Within rev-vdW-DF2, a 6-atom Au cluster on monolayer MoTe2 (unreacted with the surface) (remark: the same calculation in r2SCAN+rVV10 missed its lab check; the flat form isn't level) is found to have an energy difference between heaped or upright and flat-lying structures (former minus latter) of 0.11 eV.

Nb_4 on the (101) surface of α-cristobalite SiO₂ bearing 4.9 F atoms per nm² (no chemical reaction with the support) was studied in rev-vdW-DF2 (remark: the same calculation in r2SCAN+rVV10 missed its lab check; rests on an intact structure that is metastable against reacting with the surface), where its energy difference between heaped or upright and flat-lying structures (former minus latter) equals -0.42 eV.

the Zn cluster of 2 atoms on β-Si₃N₄(101̄0) carrying 4.5 NH₂/nm² and 4.5 NH/nm² (no chemical reaction with the support) was studied in rev-vdW-DF2 (remark: the same calculation in r2SCAN+rVV10 missed its lab check), where its energy difference between heaped or upright and flat-lying structures (former minus latter) equals 0.14 eV.

Nb_3 on hydroxylated monoclinic HfO₂(1̄11) (2.3 terminal, 2.3 bridging OH per nm²) (no chemical reaction with the support) was studied in r2SCAN+rVV10 (remark: this method missed its lab check; may include a change of the surface itself; rests on an intact structure that is metastable against reacting with the surface), where its energy difference between heaped or upright and flat-lying structures (former minus latter) equals 0.75 eV.